Simulation summary

lithium titanium nitride (LiTi3N4) (Cmmm); DFT (r2SCAN); theoretical density 4.63 g cm⁻³; decomposition energy (negative if stable) -13 meV/atom; E_coh per atom 6.07 eV/atom; N(E_F) 0.18 per eV per atom
KCaICl2 (Cmcm); r²SCAN+rVV10; theoretical density 2.94 g cm⁻³; E_coh per atom 3.76 eV/atom